DFT results

CuS in F-43m was studied in DFT (LDA), where its electronic density of states near the Fermi level (within about 0.4 eV) equals 0.757 states/eV per atom.
The Te_i^0 defect in Pt2AgTe3 in P-3m1 (vs. pure elements, 36 atoms/cell) was studied in DFT-HSE06 (remark: doubtful: it includes the strain energy of another functional's geometry), where its defect formation enthalpy ΔH_f equals 0.9 eV.